DFT results

When V(W)^0 in rhombohedral Mo3W (R-3m) (tungsten chemical potential at its upper limit) is calculated with r2SCAN meta-GGA, the formation energy of the unrelaxed defect is 3.41 eV and the change in total magnetic moment is 0.0 Bohr magnetons.

When V(In)^0 in orthorhombic InTi4N (Cmcm) (indium chemical potential at its upper limit) is calculated with r2SCAN meta-GGA, the formation energy of the unrelaxed defect is 3.93 eV.

When V(O)^0 in scheelite-type barium tungsten oxide (oxygen chemical potential at its upper limit) is calculated with r2SCAN meta-GGA, the formation energy of the unrelaxed defect is 5.82 eV and the change in total magnetic moment is 0.0 Bohr magnetons.

When V(Zn)^0 in orthorhombic Zn4CdTe4S (Imm2) (4d site (0, 0.2, 0.05), under Zn-rich conditions) is calculated with r2SCAN+rVV10, the formation energy of the unrelaxed defect is 2.95 eV and the change in total magnetic moment is 0.0 Bohr magnetons.

We ran r2SCAN meta-GGA on V(O)^0 in triclinic Ba3Si2B6O16 (P-1) (under O-rich conditions, 2i site with fractional coordinates 0.28, 0.18, 0.37) and found that its formation energy of the unrelaxed defect is 6.76 eV and its change in total magnetic moment is 0.0 Bohr magnetons.

We ran r2SCAN meta-GGA on a neutral P vacancy in Cd2GeSiP4 (I-4) (P-rich) and found that its formation energy of the unrelaxed defect is 2.91 eV and its change in total magnetic moment is 1 Bohr magnetons.

When V(Au)^0 in monoclinic AuLa2P2O (C2/m) (gold chemical potential at its upper limit) is calculated with r2SCAN meta-GGA, the formation energy of the unrelaxed defect is 1.06 eV.

We ran r2SCAN meta-GGA on V(Ga)^0 in kappa-gallia (4a site (0.18, 0.03, 0), Ga-rich conditions) and found that its formation energy of the unrelaxed defect is 11.02 eV and its change in total magnetic moment is 1 Bohr magnetons.

When a neutral Ba vacancy in Ba3MgNb2O9 (P-3m1) (site 2d at 1/3 2/3 0.33, Ba-rich) is calculated with r2SCAN meta-GGA, the formation energy of the unrelaxed defect is 10.56 eV and the change in total magnetic moment is 1.9 Bohr magnetons.

When a neutral O vacancy in Ba2WO3F4 (Cc) (site 4a at 0.37 0.06 0.79, O-rich) is calculated with r2SCAN meta-GGA, the formation energy of the unrelaxed defect is 5.95 eV and the change in total magnetic moment is 0.0 Bohr magnetons.

We ran r2SCAN meta-GGA on V(Bi)^0 in hexagonal BiPd (P63/mmc) (bismuth chemical potential at its upper limit) and found that its formation energy of the unrelaxed defect is 2.10 eV and its change in total magnetic moment is 0.0 Bohr magnetons.

When V(Si)^0 in tetragonal CdAg2SiTe4 (I-42m) (silicon chemical potential at its upper limit) is calculated with r2SCAN+rVV10, the formation energy of the unrelaxed defect is 2.89 eV and the change in total magnetic moment is 2.1 Bohr magnetons.

We ran r2SCAN meta-GGA on a neutral O vacancy in Y4TiSi2O9F6 (Cmcm) (site 16h at 0.09 0.13 0.56, O-rich) and found that its formation energy of the unrelaxed defect is 6.58 eV and its change in total magnetic moment is 0.0 Bohr magnetons.

When V(F)^0 in rhombohedral indium(III) fluoride (R-3c) (fluorine chemical potential at its upper limit) is calculated with r2SCAN meta-GGA, the formation energy of the unrelaxed defect is 5.35 eV and the change in total magnetic moment is 1 Bohr magnetons.

When V(Ga)^0 in monoclinic GaIn7O12 (C2/c) (gallium chemical potential at its upper limit) is calculated with r2SCAN meta-GGA, the formation energy of the unrelaxed defect is 11.42 eV and the change in total magnetic moment is 1 Bohr magnetons.

We ran r2SCAN meta-GGA on V(Zn)^0 in monoclinic AlZn11Er (C2/m) (2d site (0, 0.5, 0.5), under Zn-rich conditions) and found that its formation energy of the unrelaxed defect is 0.72 eV.

When V(Sr)^0 in rhombohedral Sr6YRhB6O18 (R-3) (strontium chemical potential at its upper limit) is calculated with r2SCAN meta-GGA, the formation energy of the unrelaxed defect is 10.03 eV.

We ran r2SCAN meta-GGA on V(P)^0 in chalcopyrite magnesium silicon diphosphide (phosphorus chemical potential at its upper limit) and found that its formation energy of the unrelaxed defect is 3.55 eV and its change in total magnetic moment is 1 Bohr magnetons.

When a neutral Mg vacancy in Ba6Sr2Mg (C2/m) (Mg-rich) is calculated with r2SCAN meta-GGA, the formation energy of the unrelaxed defect is 0.41 eV and the change in total magnetic moment is 0.0 Bohr magnetons.

When a neutral Sr vacancy in brownmillerite Sr2In2O5 (Ima2) (Sr-rich) is calculated with r2SCAN meta-GGA, the formation energy of the unrelaxed defect is 9.41 eV.

We ran r2SCAN meta-GGA on V(Co)^0 in face-centered cubic cobalt metal (cobalt chemical potential at its upper limit) and found that its formation energy of the unrelaxed defect is 1.86 eV and its change in total magnetic moment is -1.6 Bohr magnetons.

When a neutral S vacancy in Bi2O(SO4)2 (P-1) (site 2i at 0.34 0.08 0.58, S-rich) is calculated with r2SCAN meta-GGA, the formation energy of the unrelaxed defect is 14.81 eV and the change in total magnetic moment is 2 Bohr magnetons.

When V(Bi)^0 in monoclinic BiSb7Te12 (C2/m) (bismuth chemical potential at its upper limit) is calculated with r2SCAN+rVV10, the formation energy of the unrelaxed defect is 1.54 eV.

When V(Co)^0 in hexagonal Pb3CoZr5 (P63/mcm) (cobalt chemical potential at its upper limit) is calculated with r2SCAN meta-GGA, the formation energy of the unrelaxed defect is 0.65 eV and the change in total magnetic moment is -0.2 Bohr magnetons.

When V(Sr)^0 in orthorhombic In11Sr3 (Immm) (under Sr-rich conditions, 4i site with fractional coordinates 0, 0, 0.31) is calculated with r2SCAN meta-GGA, the formation energy of the unrelaxed defect is 2.47 eV.

We ran r2SCAN+rVV10 on V(Pd)^0 in 1T-palladium ditelluride (palladium chemical potential at its upper limit) and found that its formation energy of the unrelaxed defect is 1.95 eV and its change in total magnetic moment is 0.0 Bohr magnetons.

We ran r2SCAN+rVV10 on a neutral Te vacancy in Zn2TeSe (I-42d) (Te-rich) and found that its formation energy of the unrelaxed defect is 4.44 eV and its change in total magnetic moment is 0.0 Bohr magnetons.

We ran r2SCAN meta-GGA on V(Sn)^0 in hexagonal Sn5Ir6B2 (P-62m) (Wyckoff site 3g, x = 0.6, y = 0, z = 0.5, tin-rich environment) and found that its formation energy of the unrelaxed defect is 2.17 eV and its change in total magnetic moment is 0.0 Bohr magnetons.

We ran r2SCAN meta-GGA on V(As)^0 in tetragonal Ba5Si2As (I4/mcm) (arsenic chemical potential at its upper limit) (remark: Another defect let the crystal relax to a form that is 6 meV per atom lower, so the crystal is unstable at 0 K) and found that its formation energy of the unrelaxed defect is 4.08 eV.

We ran r2SCAN meta-GGA on V(Sr)^0 in tetragonal Ti2Sr2Sb2OF2 (I4/mmm) (strontium chemical potential at its upper limit) and found that its formation energy of the unrelaxed defect is 5.06 eV and its change in total magnetic moment is 0.0 Bohr magnetons.

We ran r2SCAN meta-GGA on V(La)^0 in tetragonal Zn2Ir2La (P4/mmm) (lanthanum chemical potential at its upper limit) and found that its formation energy of the unrelaxed defect is 5.47 eV and its change in total magnetic moment is 0.0 Bohr magnetons.

When V(Ge)^0 in orthorhombic distrontium germanide (germanium chemical potential at its upper limit) is calculated with r2SCAN meta-GGA, the formation energy of the unrelaxed defect is 3.18 eV and the change in total magnetic moment is 1.9 Bohr magnetons.